Within DFT (LDA), a nanosheet of PtS2 (P-3m1) (3L) is found to have an E_vac − E_VBM of 5.60 eV. A (0 0 1)-oriented surface of LaYO3 (C2/m) (22.9 Å thick layer) was studied in DFT (LDA), where its E_vac − E_VBM equals 5.33 eV. Within DFT (LDA), a nanosheet of BP (P6_3/mmc) (3L) is found to have an E_vac − E_VBM of 5.34 eV. A sheet of SnGePI was studied in DFT-PBE, where its E_vac − E_VBM equals 5.10 eV. Within LAK, a (1 1 1)-oriented surface of cubic Ag2O (10.9 Å thick layer) is found to have an E_vac − E_VBM of 5.16 eV. Within PBE0@PBE, a sheet of GeTe is found to have an E_vac − E_VBM of 4.77 eV. A neutral Se vacancy (next to 2 Bi and 1 Sb) in a sheet of BiSbSe2Te (20-atom cell) was studied in HSE06@PBE, where its E_vac − E_VBM equals 5.04 eV. A (1 0 0)-oriented surface of GaPSe4 (I-4) (12.0 Å thick layer) was studied in revPBE, where its E_vac − E_VBM equals 5.41 eV. Within SCAN, a (11-20)-oriented surface of ScAlN2 (R-3m) (4.6 Å thick layer) is found to have an E_vac − E_VBM of 3.75 eV. The (11-20) surface of BaAg2S2 (P-3m1) (6.6 Å film) was studied in DFT-PBE, where its E_vac − E_VBM equals 4.01 eV. Within DFT-HSE06, a neutral oxygen monovacancy (V_O) in a sheet of HfO2 (supercell of 36 atoms) (remark: doubtful) is found to have an E_vac − E_VBM of 5.20 eV. Within vdW-DF2, a nanosheet of In3Se2S (Cm) (2L) is found to have an E_vac − E_VBM of 5.89 eV. Within vdW-DF-cx, a film with its surfaces parallel to the (001) planes of ZrO2 (approximately 14 Å thick) is found to have an E_vac − E_VBM of 5.65 eV. A (11-20)-oriented surface of ZnGeN2 (R3m) (4.8 Å thick layer) was studied in DFT-PBEsol, where its E_vac − E_VBM equals 5.68 eV. A nanosheet of BiSbSeTe2 (C2/m) (2L) was studied in PBEsol+D3(BJ), where its E_vac − E_VBM equals 4.82 eV. A (1 1 0)-oriented surface of KHS (P2_1/m) (9.5 Å thick layer) was studied in DFT-r2SCAN, where its E_vac − E_VBM equals 4.81 eV. Within PBE+D3(BJ), a nanosheet of NbOBrI (C2) (layer count 1) is found to have an E_vac − E_VBM of 5.54 eV. Within r2SCAN+D3(BJ), a (1 0 0)-oriented surface of tetragonal double perovskite Sr2GaSbO6 (8.3 Å thick layer) is found to have an E_vac − E_VBM of 6.21 eV. Within PBE0@PBE, a sheet of 2H-PbI2 (P-3m1) (1 layer) is found to have an E_vac − E_VBM of 7.24 eV. Within DFT-PBEsol, a (0 1 0)-oriented surface of alpha-CaH2 (3.5 Å thick layer) is found to have an E_vac − E_VBM of 5.08 eV. A (11-20)-oriented surface of HgZnSeTe (P3m1) (8.5 Å thick layer) was studied in DFT-HSE06, where its E_vac − E_VBM equals 5.73 eV. Within DFT-r2SCAN, a nanosheet of Sn3GeS2Se6 (remark: doubtful) is found to have an E_vac − E_VBM of 6.19 eV. A (1 0 1)-oriented surface of β-Cu2HgI4 (I-42m) (5.6 Å thick layer) was studied in DFT-PBE, where its E_vac − E_VBM equals 5.35 eV. Within DFT-PBEsol, a (0 0 1)-oriented surface of SiGe (Pmma) (16.6 Å thick hydrogen-passivated film) is found to have an E_vac − E_VBM of 4.57 eV. The (100) surface of In3AsSb2 (I-4m2) (6.8 Å film) was studied in DFT-PBEsol, where its E_vac − E_VBM equals 4.63 eV. A (11-20)-oriented surface of MnHgTe2 (R3m) (4.5 Å thick layer) was studied in DFT-PBE (remark: not the ground state), where its E_vac − E_VBM equals 4.36 eV. Within DFT-PBEsol, a (1 1 0)-oriented surface of tetragonal SiS2 (I-42d) (11.7 Å thick layer) is found to have an E_vac − E_VBM of 6.73 eV. Within PBE+D4, a (11-20)-oriented surface of CdZnS2 (P3m1) (3.9 Å thick layer) is found to have an E_vac − E_VBM of 6.28 eV. Within HSE06@PBE, a nanosheet of CdCl2 (R-3m) (3L) is found to have an E_vac − E_VBM of 8.94 eV. A (0001)-oriented surface of Sr3CrN3 (P6_3/m) (10.5 Å thick layer) was studied in DFT-PBEsol (remark: doubtful), where its E_vac − E_VBM equals 2.58 eV. Within DFT-PBE, a nanosheet of Ga2TeSe (remark: doubtful) is found to have an E_vac − E_VBM of 5.19 eV. The (11-20) surface of Al3PAs2 (P3m1) (8.0 Å film) was studied in DFT-PBE, where its E_vac − E_VBM equals 5.48 eV.